Simulation summary

With r2SCAN, we obtain for Y2O2Te (P63/mmc) an electric field gradient (EFG) V$_{zz}$ at yttrium nuclei of -2.01 ×10²¹ V/m², an asymmetry parameter of the electric field gradient at Y of 0.00, an electric field gradient (EFG) V$_{zz}$ at oxygen nuclei of -2.20 ×10²¹ V/m², an asymmetry parameter of the electric field gradient at O of 0.00, a magnitude of C$_Q$(O) of 1.36 MHz and a highest zero-field quadrupole resonance frequency of the O nuclei of 0.408 MHz.
Calculations on orthorhombic In1 Ni1 Ru1 Sc1 (Pmmm, orthorhombic) with r2SCAN yield an electric field gradient (EFG) V$_{zz}$ at scandium nuclei of 1.99 ×10²¹ V/m², an asymmetry parameter of the electric field gradient at Sc of 0.62, a magnitude of C$_Q$(Sc) of 10.6 MHz, a highest zero-field quadrupole resonance frequency of the Sc nuclei of 2.18 MHz, an electric field gradient (EFG) V$_{zz}$ at nickel nuclei of -1.09 ×10²¹ V/m² and an asymmetry parameter of the electric field gradient at Ni of 0.73.
Calculations on tetragonal B12 Gd1 Ra1 (P4/mmm, tetragonal) with r2SCAN yield an electric field gradient (EFG) V$_{zz}$ at radium nuclei of -1.38 ×10²¹ V/m², an asymmetry parameter of the electric field gradient at Ra of 0.12, an electric field gradient (EFG) V$_{zz}$ at gadolinium nuclei of -0.64 ×10²¹ V/m², an asymmetry parameter of the electric field gradient at Gd of 0.88, a magnitude of C$_Q$(Gd) of 19.5 MHz and a highest zero-field quadrupole resonance frequency of the Gd nuclei of 10.9 MHz.
Calculations on monoclinic C1 Ga2 Ru2 Sr2 (C2/m, monoclinic) with r2SCAN yield an electric field gradient (EFG) V$_{zz}$ at carbon nuclei of -3.30 ×10²¹ V/m² and an asymmetry parameter of the electric field gradient at C of 0.22.
With r2SCAN, we obtain for SrRu4As12 (Im-3) an electric field gradient (EFG) V$_{zz}$ at strontium nuclei of 0.00 ×10²¹ V/m², an electric field gradient (EFG) V$_{zz}$ at ruthenium nuclei of 6.99 ×10²¹ V/m², an asymmetry parameter of the electric field gradient at Ru of 0.00, a magnitude of C$_Q$(Ru) of 77.7 MHz, a highest zero-field quadrupole resonance frequency of the Ru nuclei of 23.3 MHz and an electric field gradient (EFG) V$_{zz}$ at arsenic nuclei of -13.3 ×10²¹ V/m².
With r2SCAN, we obtain for orthorhombic Ca2 Pt3 Si5 (Ibam, orthorhombic) an electric field gradient (EFG) V$_{zz}$ at calcium nuclei of 1.42 ×10²¹ V/m², an asymmetry parameter of the electric field gradient at Ca of 0.90, a magnitude of C$_Q$(Ca) of 1.40 MHz and a highest zero-field quadrupole resonance frequency of the Ca nuclei of 0.275 MHz.
With r2SCAN, we obtain for tetragonal Cr1 Fe2 Mn1 (P4mm, tetragonal) an electric field gradient (EFG) V$_{zz}$ at chromium nuclei of -0.79 ×10²¹ V/m², an asymmetry parameter of the electric field gradient at Cr of 0.00, a magnitude of C$_Q$(Cr) of 2.88 MHz, a highest zero-field quadrupole resonance frequency of the Cr nuclei of 1.44 MHz, an electric field gradient (EFG) V$_{zz}$ at manganese nuclei of -0.87 ×10²¹ V/m² and an asymmetry parameter of the electric field gradient at Mn of 0.00.
Calculations on tetragonal Ru1 Ti4 Zn3 (P4/mmm, tetragonal) with r2SCAN yield an electric field gradient (EFG) V$_{zz}$ at ruthenium nuclei of -0.95 ×10²¹ V/m², an asymmetry parameter of the electric field gradient at Ru of 0.00, a magnitude of C$_Q$(Ru) of 10.6 MHz and a highest zero-field quadrupole resonance frequency of the Ru nuclei of 3.17 MHz.
With r2SCAN+rVV10, we obtain for C6H10ClNO (C2/c) an electric field gradient (EFG) V$_{zz}$ at oxygen nuclei of -14.0 ×10²¹ V/m², an asymmetry parameter of the electric field gradient at O of 0.46, a magnitude of C$_Q$(O) of 8.69 MHz, a highest zero-field quadrupole resonance frequency of the O nuclei of 2.51 MHz, an electric field gradient (EFG) V$_{zz}$ at nitrogen nuclei of -6.46 ×10²¹ V/m² and an asymmetry parameter of the electric field gradient at N of 0.53.
With r2SCAN, we obtain for Na6MnS4 (P63mc) an electric field gradient (EFG) V$_{zz}$ at manganese nuclei of 0.25 ×10²¹ V/m², an asymmetry parameter of the electric field gradient at Mn of 0.00, a magnitude of C$_Q$(Mn) of 2.01 MHz and a highest zero-field quadrupole resonance frequency of the Mn nuclei of 0.603 MHz.
With r2SCAN+U+rVV10, we obtain for NiZrBr6 (P-31m) an electric field gradient (EFG) V$_{zz}$ at nickel nuclei of -0.52 ×10²¹ V/m², an asymmetry parameter of the electric field gradient at Ni of 0.00, a magnitude of C$_Q$(Ni) of 2.04 MHz, a highest zero-field quadrupole resonance frequency of the Ni nuclei of 1.02 MHz, an electric field gradient (EFG) V$_{zz}$ at zirconium nuclei of -1.92 ×10²¹ V/m² and an asymmetry parameter of the electric field gradient at Zr of 0.00.
With r2SCAN+U, we obtain for trigonal Br6 Mg1 Pu1 Rb1 (P-31c, trigonal) an electric field gradient (EFG) V$_{zz}$ at rubidium nuclei of -1.53 ×10²¹ V/m², an asymmetry parameter of the electric field gradient at Rb of 0.13, a magnitude of C$_Q$(Rb) of 4.94 MHz, a highest zero-field quadrupole resonance frequency of the Rb nuclei of 2.48 MHz, an electric field gradient (EFG) V$_{zz}$ at magnesium nuclei of -0.106 ×10²¹ V/m² and an asymmetry parameter of the electric field gradient at Mg of 0.44.
With r2SCAN, we obtain for monoclinic As4 Mn1 (C2/m, monoclinic) an electric field gradient (EFG) V$_{zz}$ at manganese nuclei of 2.85 ×10²¹ V/m², an asymmetry parameter of the electric field gradient at Mn of 0.30, a magnitude of C$_Q$(Mn) of 22.8 MHz and a highest zero-field quadrupole resonance frequency of the Mn nuclei of 6.72 MHz.
With r2SCAN, we obtain for orthorhombic Ga2 Mg3 Zn2 (Immm, orthorhombic) an electric field gradient (EFG) V$_{zz}$ at zinc nuclei of 6.59 ×10²¹ V/m², an asymmetry parameter of the electric field gradient at Zn of 0.05, a magnitude of C$_Q$(Zn) of 19.5 MHz, a highest zero-field quadrupole resonance frequency of the Zn nuclei of 5.83 MHz, an electric field gradient (EFG) V$_{zz}$ at gallium nuclei of 8.90 ×10²¹ V/m² and an asymmetry parameter of the electric field gradient at Ga of 0.27.
Calculations on LaMo2O6 (P21) with r2SCAN+U yield an electric field gradient (EFG) V$_{zz}$ at lanthanum nuclei of -5.28 ×10²¹ V/m², an asymmetry parameter of the electric field gradient at La of 0.65, a magnitude of C$_Q$(La) of 26.3 MHz and a highest zero-field quadrupole resonance frequency of the La nuclei of 5.39 MHz.
Calculations on CsPa2Cl8 (P-1) with r2SCAN+rVV10 yield an electric field gradient (EFG) V$_{zz}$ at cesium nuclei of 5.17 ×10²¹ V/m², an asymmetry parameter of the electric field gradient at Cs of 0.54, a magnitude of C$_Q$(Cs) of 0.429 MHz and a highest zero-field quadrupole resonance frequency of the Cs nuclei of 0.089 MHz.